Compound, Case, Theory, Remark, Result
the reaction HCOOH* → COOH* + H* on Rh(211) precovered with 2.8 CH2CHCH2 per nm², 1.07 nm² cell, harmonic transition-state theory on rev-vdW-DF2, "this method missed its lab check on clean surfaces' barriers; the layer rearranges into a higher form than its reference, and a lower one may exist", "log₁₀ of the forward rate constant kf (s⁻¹) at 200 °C 10.3; log₁₀ of the forward rate constant kf (s⁻¹) at 300 °C 10.7; log₁₀ of the forward rate constant kf (s⁻¹) at 400 °C 10.9; 300 °C reverse rate constant per site at unit coverages, log10(k/s⁻¹) 4.9"
CCHC(a) → CHC(a) + C(a) on Ir(211) precovered with 5.5 × 10¹⁴ O atoms/cm², surface cell area 1.09 nm², harmonic transition-state theory on rev-vdW-DF2, this method missed its lab check on clean surfaces' barriers, "log₁₀ of the forward rate constant kf (s⁻¹) at 200 °C -2.0; log₁₀ of the forward rate constant kf (s⁻¹) at 300 °C 0.6; log₁₀ of the forward rate constant kf (s⁻¹) at 400 °C 2.5; 300 °C reverse rate constant per site at unit coverages, log10(k/s⁻¹) -4.0"
reaction Rh(CH2CHCH2)(CO)2* → Rh(CO)2* + CH2CHCH2* on Si-terminated MnP-type RhSi(011) (axes b < a < c) precovered with 7.6 Cl per nm², surface cell area 1.58 nm², harmonic transition-state theory on r2SCAN+rVV10//rev-vdW-DF2, "the same calculation in rev-vdW-DF2 missed its lab check on clean surfaces' barriers; the layer rearranges into a higher form than its reference, and a lower one may exist; the barrier may be too high, as the path starts above the reactants' lowest state; may be too fast, as any rise to the separated fragments isn't counted", log₁₀ of the forward rate constant kf (s⁻¹) at 200 °C 6.4; log₁₀ of the forward rate constant kf (s⁻¹) at 300 °C 7.7; log₁₀ of the forward rate constant kf (s⁻¹) at 400 °C 8.7
Ru(CH₃CH(CH₂)CH₃)Cl₃(ads) → Ru(CH₃C(CH₂)CH₃)Cl₃(ads) + H(ads) on RuAl(110) (Al/Ru-terminated), -, harmonic transition-state theory on rev-vdW-DF2, "this method missed its lab check on barriers; close to its periodic image, so may depend on the cell's size", "log₁₀ of the forward rate constant kf (s⁻¹) at 200 °C 7.2; log₁₀ of the forward rate constant kf (s⁻¹) at 300 °C 8.2; log₁₀ of the forward rate constant kf (s⁻¹) at 400 °C 8.9; 300 °C reverse rate constant per site at unit coverages, log10(k/s⁻¹) 6.0"
the reaction Ta(N(CH3)2)5(NH3)* → Ta(N(CH3)2)4(NH3)* + N(CH3)2* on N-terminated ε-TaN(10-11), -, harmonic transition-state theory on optB88-vdW//rev-vdW-DF2, the same calculation in rev-vdW-DF2 missed its lab check on barriers, "log₁₀ of the forward rate constant kf (s⁻¹) at 200 °C 12.6; log₁₀ of the forward rate constant kf (s⁻¹) at 300 °C 12.6; log₁₀ of the forward rate constant kf (s⁻¹) at 400 °C 12.6; 300 °C reverse rate constant per site at unit coverages, log10(k/s⁻¹) -11.6"
reaction Ti(CH3)Cp2* → TiCp2* + CH3* on N/Ti-terminated TiN(100), -, harmonic transition-state theory on r2SCAN+rVV10//rev-vdW-DF2, "the same calculation in rev-vdW-DF2 missed its lab check on barriers; the barrier may be far too high, as the path may not begin at the reactant's lowest pose", "log₁₀ of the forward rate constant kf (s⁻¹) at 200 °C -2.0; log₁₀ of the forward rate constant kf (s⁻¹) at 300 °C 0.5; log₁₀ of the forward rate constant kf (s⁻¹) at 400 °C 2.4; 300 °C reverse rate constant per site at unit coverages, log10(k/s⁻¹) 5.9"
step in which adsorbed Cu(dmap)2 gives adsorbed Cu(CH₃N(CH₃)CH₂C(CH₃)O)(dmap) and adsorbed H on Al-terminated θ-CuAl₂(001) precovered by 2.7 C₂H₅ per square nanometre, "1.83 nm² cell, dmap: 1-dimethylamino-2-propoxide", harmonic transition-state theory on r2SCAN+rVV10//rev-vdW-DF2, "the same calculation in rev-vdW-DF2 missed its lab check on clean surfaces' barriers; the surface itself rearranges; an adsorbed state may be short-lived; may be too fast, as any rise to the separated fragments isn't counted; further bonds break past the saddle", log₁₀ of the forward rate constant kf (s⁻¹) at 200 °C -5.5; log₁₀ of the forward rate constant kf (s⁻¹) at 300 °C -2.1; log₁₀ of the forward rate constant kf (s⁻¹) at 400 °C 0.3
reaction Co(CO)₄* → Co(CO)₃* + CO* on Al/Co-terminated CoAl(110) precovered with 4.4 CO per nm², surface cell area 0.91 nm², harmonic transition-state theory on RPBE//rev-vdW-DF2, "an adsorbed state may be short-lived; it may split as it lands; no saddle, as the path falls straight to the products; may be too fast, as any rise to the separated fragments isn't counted", log₁₀ of the forward rate constant kf (s⁻¹) at 200 °C 11.9; log₁₀ of the forward rate constant kf (s⁻¹) at 300 °C 12.1; log₁₀ of the forward rate constant kf (s⁻¹) at 400 °C 12.3
elementary step Si₃H₈* → SiH₃SiH₂SiH₂* + H* on the Si termination of NbSi₂(101̄2) at 16.3 nm⁻² F precoverage, surface cell area 1.53 nm², harmonic transition-state theory on r2SCAN+rVV10//rev-vdW-DF2, "the same calculation in rev-vdW-DF2 missed its lab check on clean surfaces' barriers; the surface itself rearranges; the layer rearranges into a lower form than its reference; it may split as it lands; the layer has a lower arrangement that the search missed; the barrier may be far too high, as the path may not begin at the reactant's lowest pose; counts from the reactant's rearranged layer; the top may be too high, as its layer is in a higher form than the reactant's; may include a further rebuilding of the surface", log₁₀ of the forward rate constant kf (s⁻¹) at 200 °C -7.8; log₁₀ of the forward rate constant kf (s⁻¹) at 300 °C -4.2; log₁₀ of the forward rate constant kf (s⁻¹) at 400 °C -1.6
reaction Ni(EtCp)2* + H* → Ni(EtCp)* + EtCpH* on Al-terminated Ni2Al3(10-11), EtCpH: 1-ethylcyclopentadiene, harmonic transition-state theory on r2SCAN+rVV10//rev-vdW-DF2, "the same calculation in rev-vdW-DF2 missed its lab check on barriers; the path may rise further; only an estimate, as no saddle converged", "200 °C forward rate constant per site at unit coverages, log10(k/s⁻¹) 1.2; 300 °C forward rate constant per site at unit coverages, log10(k/s⁻¹) 3.2; 400 °C forward rate constant per site at unit coverages, log10(k/s⁻¹) 4.6; 300 °C reverse rate constant per site at unit coverages, log10(k/s⁻¹) -23.1"
reaction Ni(iPr-dad)* → Ni(CH3CH(CH2)NCHCHNCH(CH3)CH3)* + H* on Al-terminated NiAl(100), "iPr-dad: 1,4-diisopropyl-1,4-diazabutadiene", harmonic transition-state theory on rev-vdW-DF2, this method missed its lab check on barriers, "log₁₀ of the forward rate constant kf (s⁻¹) at 200 °C 0.9; log₁₀ of the forward rate constant kf (s⁻¹) at 300 °C 3.0; log₁₀ of the forward rate constant kf (s⁻¹) at 400 °C 4.4; 300 °C reverse rate constant per site at unit coverages, log10(k/s⁻¹) -4.1"
the reaction Co(Me-amd)2* → Co(CH3NC(CH2)NCH3)(Me-amd)* + H* on Si-terminated CoSi2(111) precovered with 6.1 I per nm², "1.49 nm² cell, Me-amd: N,N'-dimethylacetamidinate", harmonic transition-state theory on optB88-vdW//rev-vdW-DF2, "the same calculation in rev-vdW-DF2 missed its lab check on clean surfaces' barriers; an adsorbed state may be short-lived; the surface itself rearranges; the search may have missed a lower arrangement of the layer; may be too fast, as any rise to the separated fragments isn't counted", log₁₀ of the forward rate constant kf (s⁻¹) at 200 °C -9.5; log₁₀ of the forward rate constant kf (s⁻¹) at 300 °C -5.9; log₁₀ of the forward rate constant kf (s⁻¹) at 400 °C -3.4
HCl* dissociation to Cl* + H* on Al-terminated Al₃Ta(110) at a preadsorbed C density of 9.3 nm⁻², surface cell area 1.4 nm², harmonic transition-state theory on r2SCAN+rVV10//rev-vdW-DF2, "the same calculation in rev-vdW-DF2 missed its lab check on clean surfaces' barriers; the surface itself rearranges; an adsorbed state may be short-lived; the layer has a lower arrangement that the search missed; the barrier may be far too high, as the path may not begin at the reactant's lowest pose; the layer rearranges into a higher form than its reference, and a lower one may exist; the search may have missed a lower arrangement of the layer; may include a further rebuilding of the surface", log₁₀ of the forward rate constant kf (s⁻¹) at 200 °C 9.3; log₁₀ of the forward rate constant kf (s⁻¹) at 300 °C 9.8; log₁₀ of the forward rate constant kf (s⁻¹) at 400 °C 10.1
the reaction NiCp(NO)* + H* → Ni(NO)* + CpH* on Ni/Si-terminated NiSi(111) precovered with 2.6 H per nm², 1.16 nm² cell, harmonic transition-state theory on optB88-vdW//rev-vdW-DF2, "the same calculation in rev-vdW-DF2 missed its lab check on clean surfaces' barriers; the layer rearranges into a higher form than its reference, and a lower one may exist; a lower path, on which other bonds change too, may exist; only an estimate, as no saddle converged; may be too fast, as any rise to the separated fragments isn't counted; further bonds break past the saddle", "200 °C forward rate constant per site at unit coverages, log10(k/s⁻¹) -6.9; 300 °C forward rate constant per site at unit coverages, log10(k/s⁻¹) -3.3; 400 °C forward rate constant per site at unit coverages, log10(k/s⁻¹) -0.7"
reaction Si2Cl6* → 2 SiCl3* on Co/Si-terminated CoSi(100) precovered with 1.9 (EtCp) per nm², surface cell area 1.56 nm², harmonic transition-state theory on r2SCAN+rVV10//rev-vdW-DF2, "the same calculation in rev-vdW-DF2 missed its lab check on clean surfaces' barriers; the barrier may be far too high, as the top wasn't joined to the reactant; no saddle, as the path falls straight to the products; the slab's lower magnetic state isn't used; may be too fast, as any rise to the separated fragments isn't counted", "log₁₀ of the forward rate constant kf (s⁻¹) at 200 °C 0.5; log₁₀ of the forward rate constant kf (s⁻¹) at 300 °C 2.4; log₁₀ of the forward rate constant kf (s⁻¹) at 400 °C 3.8; log₁₀ of the reaction probability per gas-surface collision at 300 °C, without blocking by the layer -2.9"
reaction Si3H8* → SiH3SiH2* + SiH3* on Si-terminated IrSi(011) (axes b < a < c) precovered with 7.6 Si per nm², surface cell area 1.57 nm², harmonic transition-state theory on r2SCAN+rVV10//rev-vdW-DF2, the same calculation in rev-vdW-DF2 missed its lab check on clean surfaces' barriers, "log₁₀ of the forward rate constant kf (s⁻¹) at 200 °C 5.4; log₁₀ of the forward rate constant kf (s⁻¹) at 300 °C 6.6; log₁₀ of the forward rate constant kf (s⁻¹) at 400 °C 7.4; 300 °C reverse rate constant per site at unit coverages, log10(k/s⁻¹) -5.0; log10 of the fraction of gas-phase collisions with the surface that lead to reaction at 300 °C -5.2"
the reaction Ru(acac)3* + O* → Ru(acac)2* + CH3C(O)2CHC(CH3)O* on Ru(10-11), acac: acetylacetonate, harmonic transition-state theory on optB88-vdW//rev-vdW-DF2, "the same calculation in rev-vdW-DF2 missed its lab check on barriers; close to its periodic image, so may depend on the cell's size; the saddle is only one stage's, and another may be higher; the barrier may be far too high, as the path may not begin at the reactant's lowest pose; DFT didn't follow the whole path", "200 °C forward rate constant per site at unit coverages, log10(k/s⁻¹) -6.2; 300 °C forward rate constant per site at unit coverages, log10(k/s⁻¹) -2.7; 400 °C forward rate constant per site at unit coverages, log10(k/s⁻¹) -0.3"
the reaction MoCp(CO)2(NO)* → MoCp(CO)(NO)* + CO* on Mo(321) precovered with 10.8 O per nm², 1.67 nm² cell, harmonic transition-state theory on optB88-vdW//rev-vdW-DF2, "the same calculation in rev-vdW-DF2 missed its lab check on clean surfaces' barriers; may be too fast, as any rise to the separated fragments isn't counted", "log₁₀ of the forward rate constant kf (s⁻¹) at 200 °C 3.9; log₁₀ of the forward rate constant kf (s⁻¹) at 300 °C 5.5; log₁₀ of the forward rate constant kf (s⁻¹) at 400 °C 6.6; log₁₀ of the reaction probability per gas-surface collision at 300 °C, without blocking by the layer 0.0"
"H-transfer step from adsorbed CCHCH₂CHCCHCHC to the Pt(111) surface, CCHCH₂CHCCHCHC* → CCHCHCHCCHCHC* + H*", -, harmonic transition-state theory on RPBE//rev-vdW-DF2, -, "log₁₀ of the forward rate constant kf (s⁻¹) at 200 °C 2.5; log₁₀ of the forward rate constant kf (s⁻¹) at 300 °C 4.4; log₁₀ of the forward rate constant kf (s⁻¹) at 400 °C 5.7; 300 °C reverse rate constant per site at unit coverages, log10(k/s⁻¹) 5.2"
chlorine loss from adsorbed SiClCH₃ (SiClCH₃* → SiCH₃* + Cl*) on the Mo/Si-terminated (110) slab of tetragonal MoSi₂, -, harmonic transition-state theory on optB88-vdW//rev-vdW-DF2, the same calculation in rev-vdW-DF2 missed its lab check on barriers, "log₁₀ of the forward rate constant kf (s⁻¹) at 200 °C 12.5; log₁₀ of the forward rate constant kf (s⁻¹) at 300 °C 12.5; log₁₀ of the forward rate constant kf (s⁻¹) at 400 °C 12.5; 300 °C reverse rate constant per site at unit coverages, log10(k/s⁻¹) 8.9"
reaction MoHCp2* → MoH(Cp)* + (Cp)* on Si-terminated Mo5Si3(110), -, harmonic transition-state theory on RPBE//rev-vdW-DF2, "the barrier may be far too high, as the path may not begin at the reactant's lowest pose", "log₁₀ of the forward rate constant kf (s⁻¹) at 200 °C 7.0; log₁₀ of the forward rate constant kf (s⁻¹) at 300 °C 8.1; log₁₀ of the forward rate constant kf (s⁻¹) at 400 °C 8.8; 300 °C reverse rate constant per site at unit coverages, log10(k/s⁻¹) -1.0"
the reaction SiH2Br2* → SiH2Br* + Br* on Si/Ti-terminated C54-TiSi2(131) (axes a < b < c), -, harmonic transition-state theory on optB88-vdW//rev-vdW-DF2, the same calculation in rev-vdW-DF2 missed its lab check on barriers; an adsorbate has partly split; it probably has a faster way to split, log₁₀ of the forward rate constant kf (s⁻¹) at 200 °C 11.3; log₁₀ of the forward rate constant kf (s⁻¹) at 300 °C 11.5; log₁₀ of the forward rate constant kf (s⁻¹) at 400 °C 11.7
reaction Ni(tmeda)Cl* → Ni(tmeda)* + Cl* on Ni(111), tmeda: tetramethylethylenediamine, harmonic transition-state theory on RPBE//rev-vdW-DF2, -, "log₁₀ of the forward rate constant kf (s⁻¹) at 200 °C 12.2; log₁₀ of the forward rate constant kf (s⁻¹) at 300 °C 12.2; log₁₀ of the forward rate constant kf (s⁻¹) at 400 °C 12.3; 300 °C reverse rate constant per site at unit coverages, log10(k/s⁻¹) 10.2"
the reaction SiH4* → SiH3* + H* on Si-terminated Mo3Si(110) precovered with 17.7 Si per nm², 1.35 nm² cell, harmonic transition-state theory on optB88-vdW//rev-vdW-DF2, the same calculation in rev-vdW-DF2 missed its lab check on clean surfaces' barriers; the saddle has no imaginary mode on a rigid slab; the search may have missed a lower arrangement of the layer, log₁₀ of the forward rate constant kf (s⁻¹) at 200 °C 2.8; log₁₀ of the forward rate constant kf (s⁻¹) at 300 °C 4.2; log₁₀ of the forward rate constant kf (s⁻¹) at 400 °C 5.2; log10 of the fraction of gas-phase collisions with the surface that lead to reaction at 300 °C -6.4